Task: estimate the r²SCAN result for RuPtPd4Si6 (No. 121).
Answer: density of states within about 0.4 eV of the Fermi energy 0.543 states/eV per atom

Task: estimate the PBE+U result for Co$_2$ScBaO$_5$ (#129).
Answer: net spin moment 0.1 Bohr magnetons per atom

Task: estimate the PBE result for a two-dimensional (2D) nanosheet of ZrSe$_2$.
Answer: ionization potential 6.3 eV

Q: What does LDA give for rock-salt LaP (Fm-3m) (remark: doubtful)?
A: The density of states within about 0.2 eV of the Fermi energy is 0.116 states/eV per atom.

Task: estimate the PBE+D3(BJ) result for AgO$_2$ (#63).
Answer: volume per atom 12 A^3/atom

Task: estimate the GLLB-SC result for SnSrNa$_2$O$_4$ (#187) (+1.6% uniaxial strain along [0001]).
Answer: hole conductivity effective mass (directional harmonic mean) 2.661 m0

Q: What does PW91 give for Na3Cl2Br (I4/mmm) (+3% biaxial strain in the (110) plane)?
A: The E$_{strain}$ is 5.852 meV/atom and the mean in-plane normal stress in the tension-positive convention is 1.172 GPa.

Task: estimate the vdW-DF result for ZrSn$_3$S$_4$Se$_4$ (#164).
Answer: volume per atom 28 A^3/atom

Task: estimate the revPBE result for PdBi (#194).
Answer: density of states within about 0.2 eV of the Fermi energy 0.461 states/eV per atom and ⟨v$_F$⟩ 8.522 10⁵ m/s

Task: estimate the r²SCAN result for a sheet of TiBr2 (+2.4% uniaxial strain along a shortest lattice vector) (remark: doubtful: the gap is so narrow that the bands may be inverted).
Answer: hole conductivity effective mass (directional harmonic mean) 2.374 m0

Task: estimate the MACE-MPA-0 (machine-learned potential) result for HfTiCN (#123).
Answer: Voigt–Reuss–Hill shear modulus 192.1 GPa, Young's modulus (Voigt–Reuss–Hill average) 467.4 GPa, elastic stiffness constant C$_{11}$ 545.2 GPa, elastic stiffness constant C$_{12}$ 177.2 GPa, elastic stiffness constant C$_{13}$ 114.1 GPa and elastic stiffness constant C$_{33}$ 573.1 GPa

Q: What does AM05 give for Sn$_2$Cu$_5$Pd (#6) (remark: doubtful: it includes the strain energy of another functional's geometry)?
A: The E$_f$ is -0.1 eV atom⁻¹.